Calculated properties

DFT-r2SCAN predicts that PaSc₃Ru₃ in R3m, no. 160 has an optical dielectric constant (real part, 633 nm) of 11 and an absorptive part ε2 of the complex permittivity for 633 nm light of 25. r²SCAN+U+rVV10 gives Cu₅MnBr₁₂ in C2/m, no. 12 an enthalpy of formation of -0.57 eV/atom.